At the HSE06 level, Ti2I3Br3 (space group P-62m, No. 189) shows a calculated lowest direct bandgap of 2.26 eV and a calculated energy gap including spin-orbit interaction of 2.23 eV. According to r²SCAN+U, ScNiAgF6 (space group P-31c, No. 163) has an E_form of -2.88 eV atom⁻¹. According to r²SCAN, GaMn8Nb3 (space group P3m1, No. 156) has a per-atom electron population of the occupied Nb(4d) states of 4.4, an occupied Nb 4d band centre relative to EF of -2.13 eV, a per-atom electron population of the occupied Mn(3d) states of 5.7, an occupied Mn 3d band centre relative to EF of -2.84 eV, a per-atom electron population of the occupied Ga(4s) states of 1.2 and an occupied Ga 4s band centre relative to EF of -7.12 eV. According to r²SCAN, Al2Zn2Au3 (space group C2/m, No. 12) has an intensity reflection coefficient at 450 nm of 63 %, an intensity reflection coefficient at 550 nm of 62 %, an intensity reflection coefficient at 633 nm of 66 % and an intensity reflection coefficient at 650 nm of 67 %. At the r²SCAN shifted to the HSE06 gap level, NaLa2PaO6 (space group R3) shows a RI (long-wavelength limit) of 1.91, a high-frequency dielectric constant of 3.65, an index of refraction n for 589 nm light of 1.94, a birefringence Δn at long wavelengths of 0.030, a birefringence at 589 nm of 0.031 and an Abbe coefficient of 41. At the r²SCAN+rVV10 level, UKS2 (space group R-3m, No. 166) shows an intensity reflection coefficient at 450 nm of 13 %, an intensity reflection coefficient at 550 nm of 9 %, an intensity reflection coefficient at 633 nm of 10 % and an intensity reflection coefficient at 650 nm of 12 %. According to r²SCAN, Pt3NiB2 (space group C2/m, No. 12) has an avg. Bader charge (Ni) of 0.26 e, an avg. Bader charge (Pt) of -0.29 e and an avg. Bader charge (B) of 0.31 e. At the r²SCAN level, ZrAgZn14 (space group Amm2) shows a volume-specific absorption cross-section σ_abs/V of a small sphere in H₂O (400–700 nm) of 8.2 μm²/μm³ and a volume-specific absorption cross-section σ_abs/V of a small sphere in H₂O (700–1350 nm) of 2.8 μm²/μm³. At the r²SCAN level, Pt3BBi (space group C2/m) shows a calculated E_gap of 0.00 eV. According to r²SCAN, BaI2·2H2O (space group C2/c, No. 15) has a size of the O NMR quadrupolar coupling CQ of 8.47 MHz, a highest nuclear quadrupole resonance frequency of oxygen of 2.31 MHz, a principal EFG component Vzz at the I site of -3.02 ×10²¹ V/m², an I quadrupolar asymmetry parameter ηQ of 0.75, a size of the I NMR quadrupolar coupling CQ of 50.3 MHz and a highest nuclear quadrupole resonance frequency of iodine of 13.9 MHz. At the r²SCAN+SOC level, Na2CaP4O12 (space group P4/nbm) shows a magnitude of the valence-band spin splitting of 0.00 meV, a valence-band spin-splitting coefficient α of 0.00 eV Å, a spin splitting ΔCB of 0.00 meV and a conduction-band spin-splitting coefficient α of 0.00 eV Å. According to r²SCAN, SnCaO2S (space group P4mm, No. 99) has a principal EFG component Vzz at the O site of 9.36 ×10²¹ V/m², an O quadrupolar asymmetry parameter ηQ of 0.78, a size of the O NMR quadrupolar coupling CQ of 5.79 MHz, a highest nuclear quadrupole resonance frequency of oxygen of 1.59 MHz, a principal EFG component Vzz at the S site of 14.8 ×10²¹ V/m² and a S quadrupolar asymmetry parameter ηQ of 0.00. According to r²SCAN, CaAg2GaAl (space group Imm2) has a real part of the dielectric function at 633 nm of -8.2 and an imaginary part of the relative permittivity at 633 nm of 16. According to r²SCAN, La4CAs (space group C2/c, No. 15) has a magnetic moment per atom of 0.13 μB/atom. At the HSE06 level, HoTlGeBr6 (space group P312, No. 149) (remark: 4f levels left out) shows a calculated E_gap of 3.94 eV. At the r²SCAN level, NbTi3B4 (space group Amm2, No. 38) shows an unscreened plasma energy of the conduction electrons of 4.47 eV, a smallest eigenvalue of the unscreened plasma frequency tensor of 3.45 eV, a lowest plasmon frequency of 21.25 eV, a total solar absorptance of an opaque surface of 48 %, a visible transmittance T_vis at a film thickness of 10 nm of 27 % and a spectral width of the hyperbolic regime of 0.03 eV.